Computed values

r2SCAN run on CsCaSbSe4 (space group P21) finished: net spin moment = 0.00 μB per atom
r2SCAN run on La3Au4Si4 (space group Pmmn) finished: net spin moment = 0.00 μB per atom
r2SCAN run on RbBi3F10 (space group Fm-3m) finished: net spin moment = 0.00 μB per atom
r2SCAN+U run on KNa2MnF6 (space group P-1) finished: net spin moment = 0.00 μB per atom
HSE06 run on NaTcO(PO4) (space group C2/c) finished: net spin moment = 0.00 μB per atom
r2SCAN run on CaLuMnGe2 (space group Cmcm) finished: net spin moment = 0.00 μB per atom
r2SCAN run on ErAs (space group Fm-3m) (remark: 4f moments left out) finished: net spin moment = 0.00 μB per atom
r2SCAN+rVV10 run on Li4CaAs2 (space group R-3m) finished: net spin moment = 0.00 μB per atom
r2SCAN+rVV10 run on KGaF3 (space group R-3m) finished: net spin moment = 0.00 μB per atom
HSE06 run on Rb2ZnCrF6 (space group P4/mmm) finished: net spin moment = 0.00 μB per atom
r2SCAN run on La6NiSn2 (space group Immm) finished: net spin moment = 0.00 μB per atom
r2SCAN+rVV10 run on Cs3Sn3Bi (space group R3c) finished: net spin moment = 0.00 μB per atom
r2SCAN run on Hf3SiC2 (space group P63/mmc) finished: net spin moment = 0.00 μB per atom
r2SCAN run on LuRu (space group Pm-3m) finished: net spin moment = 0.00 μB per atom
r2SCAN run on Mn3Sb2As (space group C2/c) finished: net spin moment = 1.85 μB per atom
r2SCAN+rVV10 run on La3Bi5Se12 (space group Cm) finished: net spin moment = 0.00 μB per atom
PBE run on CeRu2Si2 (space group I4/mmm) finished: net spin moment = 0.00 μB per atom
r2SCAN run on Ca2NiH6 (space group Fm-3m) finished: net spin moment = 0.00 μB per atom
r2SCAN run on CrMnOsAl (space group F-43m) finished: net spin moment = 0.01 μB per atom
r2SCAN run on NaPS3 (space group P21) finished: net spin moment = 0.00 μB per atom
r2SCAN run on Cs2CaTa2O7 (space group Imm2) finished: net spin moment = 0.00 μB per atom
r2SCAN run on LiFe2P2 (space group I4/mmm) finished: net spin moment = 0.34 μB per atom
PBE run on Li3In (space group P21/m) finished: net spin moment = 0.00 μB per atom
r2SCAN run on Mn4Ir7Ge6 (space group Im-3m) (remark: the magnetic order is undecided) finished: net spin moment = 1.09 μB per atom